DFT results

compound; symmetry; case; theory; remark; result
Ge5SSe4; R-3m; -; PET-OMat-S (machine-learned potential); -; lowest optical phonon frequency at Γ (imaginary shown as negative) -112.0 1/cm
CuZnS2; C2/m; -; PET-OMat-S (machine-learned potential); -; lowest optical phonon frequency at Γ (imaginary shown as negative) -39.53 1/cm
NbTaW2; P4/mmm; -; GGA-PBEsol; -; lowest optical phonon frequency at Γ (imaginary shown as negative) 142.7 1/cm
Sb2S3; R-3m; +1.2% equibiaxial strain in (0001); PBE+D3(BJ); -; lowest optical phonon frequency at Γ (imaginary shown as negative) 54.98 1/cm
Ge3As4; I-43d; -1.6% biaxial strain in the (001) plane; GGA-PBEsol; -; lowest optical phonon frequency at Γ (imaginary shown as negative) 38.03 1/cm
Cu2InAlO4; P2/m; -; GGA-PBE; -; lowest optical phonon frequency at Γ (imaginary shown as negative) 58.15 1/cm
trigonal Te; P3_121; +1.2% equibiaxial strain in (0001); LDA; -; lowest optical phonon frequency at Γ (imaginary shown as negative) 83.72 1/cm
Mn6NiAlC2; P4/mmm; -; PET-OMat-S (machine-learned potential); -; lowest optical phonon frequency at Γ (imaginary shown as negative) 121.0 1/cm
TaW; Cmmm; +3% uniaxial deformation along [100], cell otherwise fixed; PET-OMAD-S (machine-learned potential); -; lowest optical phonon frequency at Γ (imaginary shown as negative) 122.9 1/cm
Cd4Zn2SeS5; P3m1; -; Stillinger-Weber (force field); -; lowest optical phonon frequency at Γ (imaginary shown as negative) 41.03 1/cm
Sb2Se2Te; -; two-dimensional (2D) nanosheet, -3% equibiaxial in-plane strain; GGA-PBE; -; lowest optical phonon frequency at Γ (imaginary shown as negative) 52.69 1/cm
TlGaSeTe; C2; -; MACE-MPA-0 (machine-learned potential); -; lowest optical phonon frequency at Γ (imaginary shown as negative) 15.92 1/cm
MgZn3O4; P3m1; +1% biaxial strain in the (0001) plane; GGA-PBE; -; lowest optical phonon frequency at Γ (imaginary shown as negative) 72.68 1/cm
ScAlO3; R3c; -3.6% uniaxial deformation along [0001], cell otherwise fixed; GGA-PBEsol; -; "lowest optical phonon frequency at Γ (imaginary shown as negative) 238.2 1/cm; relative permittivity εr (electronic contribution, averaged over directions) 4.308; orientationally averaged refractive index in the long-wavelength limit 2.076; birefringence n∥ − n⊥ relative to the optic axis -0.084"
SrNi2As2; I4/mmm; +2% equibiaxial strain in (001); GGA-PBE; -; lowest optical phonon frequency at Γ (imaginary shown as negative) -39.87 1/cm
Nb6InPb; Pm-3; -; MACE-MPA-0 (machine-learned potential); -; lowest optical phonon frequency at Γ (imaginary shown as negative) 68.16 1/cm
CdZnTe2; P-4m2; -; bond-order (force field); -; lowest optical phonon frequency at Γ (imaginary shown as negative) 89.47 1/cm
Pb2ScNbO6; P4/mmm; -; GGA-PBEsol; -; lowest optical phonon frequency at Γ (imaginary shown as negative) -197.1 1/cm
Al2ZnSnO6; P-6m2; -; MACE-MPA-0 (machine-learned potential); -; lowest optical phonon frequency at Γ (imaginary shown as negative) -95.47 1/cm
LaYAl2O6; R32; -; GGA-PBEsol; -; "lowest optical phonon frequency at Γ (imaginary shown as negative) -87.80 1/cm; relative permittivity εr (electronic contribution, averaged over directions) 4.498; orientationally averaged refractive index in the long-wavelength limit 2.121; birefringence n∥ − n⊥ relative to the optic axis -0.038"
TaNb2C3; Immm; -2% biaxial strain in the (001) plane; r²SCAN; -; lowest optical phonon frequency at Γ (imaginary shown as negative) 130.0 1/cm
Pb2ZrTiO6; I4/m; -; r²SCAN; -; lowest optical phonon frequency at Γ (imaginary shown as negative) -92.80 1/cm
CaHgC2O6; R-3; -; GGA-PBEsol; -; lowest optical phonon frequency at Γ (imaginary shown as negative) 69.59 1/cm
AlBCO; -; two-dimensional (2D) nanosheet; SevenNet-l3i5 (machine-learned potential); -; lowest optical phonon frequency at Γ (imaginary shown as negative) 60.32 1/cm
CaMnS2; R3m; -; SevenNet-0 (machine-learned potential); not the ground state; lowest optical phonon frequency at Γ (imaginary shown as negative) 64.10 1/cm
KNaTaNbO6; Pmmm; -; SevenNet-l3i5 (machine-learned potential); -; lowest optical phonon frequency at Γ (imaginary shown as negative) -154.4 1/cm
PbTiTe3; Amm2; -; MACE-MPA-0 (machine-learned potential); doubtful: it relaxed to a cell whose proportions differ from the given one's by over 8%; lowest optical phonon frequency at Γ (imaginary shown as negative) -41.83 1/cm
SbI2; -; two-dimensional (2D) nanosheet; MACE-MPA-0 (machine-learned potential); -; lowest optical phonon frequency at Γ (imaginary shown as negative) -59.95 1/cm
L12 Fe3Pt; -; pressure: 6 GPa; GGA-PBE; -; lowest optical phonon frequency at Γ (imaginary shown as negative) 138.2 1/cm
rock salt YN; Fm-3m; -1.6% [110] uniaxial strain; GGA-PBE; -; lowest optical phonon frequency at Γ (imaginary shown as negative) 141.7 1/cm
GaAlBAs3; P3m1; -; GGA-PBE; -; lowest optical phonon frequency at Γ (imaginary shown as negative) 60.33 1/cm
KCdI3; Pm-3m; pressure: 8 GPa; GGA-PBEsol; -; lowest optical phonon frequency at Γ (imaginary shown as negative) -35.11 1/cm